Within DD-PBE0 on HSE06 geometries, a pair made of substitutional calcium on the gallium site and interstitial hydrogen in hexagonal GaN (charge +1, spin 1/2, about C1 symmetry, nucleus: Ca with 4 N at 2.20 to 2.28 Å, part of the defect, 2.28 Å from the atom with the most spin) is found to have an eQV_zz/h for ⁴³Ca of -3.20 MHz and a Voronoi atomic spin population ρ of 0.041 electrons.
the reaction Ru(acac)2(CO)2(g) + 2 SiH4(g) → Ru(s) + 2 SiH3OC(CH3)(CHC(CH3)(O))(g) + CHCOH(g) + 1/2 O2(g) (acac: acetylacetonate) was studied in RPBE//rev-vdW-DF2 (remark: this method missed its lab check, putting depositions too far uphill), where its electronic energy change of the reaction, ΔE equals 3.95 eV, its Gibbs free energy change at 200 °C for gaseous reactants and products each at 1 bar equals 3.42 eV, its Gibbs free energy change at 300 °C for gaseous reactants and products each at 1 bar equals 3.28 eV and its Gibbs free energy change at 400 °C for gaseous reactants and products each at 1 bar equals 3.15 eV.
A pair made of a silicon-on-carbon antisite defect and interstitial nitrogen in 4H-SiC [No. 186] (4H polytype, charge +1, C1 symmetry, atom: the defect's Si, with 1 N, 2 C and 3 Si as neighbours) was studied in r2SCAN, where its largest principal self-force constant with all other atoms frozen equals 37.9 eV/Å², its on-site force constant along the intermediate principal axis (all other atoms fixed) equals 29.7 eV/Å² and its minimum principal value of the onsite force-constant tensor Φ$_{ii}$ (all other atoms clamped) equals 12.8 eV/Å².
Within HSE06-D3(BJ)//r2SCAN+rVV10, the ligand transfer F* + BCl3 → Cl* + BFCl2, which hands Cl to a top Ga atom (originally bonded to 5 F) on GaF$_3$(01$\bar{1}$2) (5-fold-coordinated site) (2.01 nm² supercell) (remark: not checked against measurements) is found to have an energy of the deepest minimum found relative to the separated reactants of -1.94 eV.